DFT results

crystal & system & method & remark & result \\
\hline
adsorbate-free Al (111) facet & surface Al atom (bonded to 9 Al, and to Hf of the adsorbate; 0.1 Å above the adsorbate-free surface's top heavy atom; one of 2 alike) beside intact adsorbed Hf(NMe2)4, surface coverage 0.91 nm⁻² & PBEsol ΔSCF on r2SCAN+rVV10 geometries & its lab check passed, but had no case like this & core-level Al 2p3/2 binding energy (from the Fermi level, calibrated to one measured line) 72.49 eV; core-level Al 2p3/2 binding-energy shift (relative to the substrate's own line) -0.15 eV \\
bare α-Al2O3(0001) & surface Al atom (bonded to 5 O; 1.5 Å below the adsorbate-free surface's top heavy atom) beside reacted SiMe3F (split into C2H6FSi (on Al and O) and CH3 (on Al)), coverage 0.73 per nm² & r2SCAN ΔSCF on r2SCAN+rVV10 geometries & its lab check passed, but had no case like this; its calibration, in a metal, may not carry over; other products may be lower & core-level Al 2p3/2 binding energy (from the vacuum level of the adsorbate-free surface, calibrated to one measured line) 78.95 eV \\
bare AlN(10-10) & surface Al atom (bonded to 3 N, and to O of the adsorbate; 0.1 Å below the adsorbate-free surface's top heavy atom) beside intact adsorbed MeOH, coverage 1.08 per nm² & r2SCAN ΔSCF on r2SCAN+rVV10 geometries & its lab check passed, but had no case like this; its calibration, in a metal, may not carry over; at best metastable, as a reacted form is lower & core-level Al 2p3/2 binding energy (from the vacuum level of the adsorbate-free surface, calibrated to one measured line) 78.17 eV \\
clean (110) surface of RuAl & Al atom (bonded to 3 C, and to 2 Ru and Al of the surface) of intact adsorbed AlEt3, surface coverage 1.00 nm⁻² & RPBE ΔSCF on r2SCAN+rVV10 geometries & its lab check passed, but had no case like this; its calibration, in a metal, may not carry over & core-level Al 2p3/2 binding energy (from the Fermi level, calibrated to one measured line) 72.31 eV \\
Ru(0001) with one hcp-bound O atom per four top-layer Ru atoms (2×2 periodicity) & Al atom (bonded to 2 C, and to O and Ru of the surface) of intact adsorbed AlMe3, surface coverage 0.99 nm⁻² & r2SCAN ΔSCF on r2SCAN+rVV10 geometries & its lab check passed, but had no case like this; partly dissociated, with a bond stretched by over 18%; its calibration, in a metal, may not carry over; at best metastable, as a reacted form is lower & core-level Al 2p3/2 binding energy (from the Fermi level, calibrated to one measured line) 73.41 eV \\
clean (110) surface of NiAl & surface Al atom (bonded to 8 Ni and 5 Al, and to C of the adsorbate; 2.0 Å below the adsorbate-free surface's top heavy atom) beside reacted CF (split into C (on Al and Ni) and F (on Al)), surface coverage 1.08 nm⁻² & RPBE ΔSCF on r2SCAN+rVV10 geometries & its lab check passed, but had no case like this; its calibration, in a metal, may not carry over; other products may be lower & core-level Al 2p3/2 binding energy (from the Fermi level, calibrated to one measured line) 72.68 eV \\
bare ($\bar{1}$11) surface of monoclinic ZrO$_{2}$ & Al atom (in AlCl2; bonded to 2 Cl, and to 2 O of the surface) of reacted AlCl3 (split into AlCl2 (on O and Zr) and Cl (on Zr)), surface coverage 0.75 nm⁻² & r2SCAN ΔSCF on r2SCAN+rVV10 geometries & its lab check passed, but had no case like this; its calibration, in a metal, may not carry over; other products may be lower & core-level Al 2p3/2 binding energy (from the vacuum level of the adsorbate-free surface, calibrated to one measured line) 79.43 eV \\
α-cristobalite SiO$_{2}$(101) slab with single (Q3) silanols at a coverage of 4.9 nm⁻² & Al atom (bonded to 4 Cl) of intact adsorbed Al2Cl6, surface coverage 0.61 nm⁻² & HSE06 ΔSCF on r2SCAN+rVV10 geometries & its lab check passed, but had no case like this; partly dissociated, with a bond stretched by over 18%; its calibration, in a metal, may not carry over; at best metastable, as a reacted form is lower & core-level Al 2p3/2 binding energy (from the vacuum level of the adsorbate-free surface, calibrated to one measured line) 81.18 eV \\
Ir(111), with a quarter layer of O in fcc hollows (2×2) & Al atom (bonded to 2 C and Cl, and to O of the surface) of intact adsorbed AlMe2Cl, coverage 0.98 per nm² & RPBE ΔSCF on r2SCAN+rVV10 geometries & its lab check passed, but had no case like this; its calibration, in a metal, may not carry over; at best metastable, as a reacted form is lower & core-level Al 2p3/2 binding energy (from the Fermi level, calibrated to one measured line) 72.67 eV \\
silicon (100) surface in the 2×1 reconstruction with one fluorine atom bonded to each dimer atom & Al atom (in C5H13AlO; bonded to 2 C and O, and to F of the surface) of reacted AlMe2(OiPr) (turned into C5H13AlFO (with F from the slab, on Si)), surface coverage 0.85 nm⁻² & HSE06 ΔSCF on r2SCAN+rVV10 geometries & its lab check passed, but had no case like this; its calibration, in a metal, may not carry over; other products may be lower & core-level Al 2p3/2 binding energy (from the vacuum level of the adsorbate-free surface, calibrated to one measured line) 79.18 eV \\
NH$_{2}$- and NH-covered beta-phase Si$_{3}$N$_{4}$(0001) (6.0 and 6.0 per nm², respectively) & Al atom (bonded to 3 C, and to N of the surface) of intact adsorbed AlMe3, surface coverage 0.67 nm⁻² & HSE06 ΔSCF on r2SCAN+rVV10 geometries & its lab check passed, but had no case like this; its calibration, in a metal, may not carry over & core-level Al 2p3/2 binding energy (from the vacuum level of the adsorbate-free surface, calibrated to one measured line) 75.93 eV \\
gaseous trihydrido(trimethylamine)aluminium (AlH3(NMe3)) & Al atom (bonded to 3 H and N), one molecule in free space & r2SCAN ΔSCF on r2SCAN+rVV10 geometries & its lab check passed, but lacked some of these elements; its calibration, in a metal, may not carry over & core-level Al 2p3/2 binding energy (from the vacuum level, calibrated to one measured line) 78.48 eV \\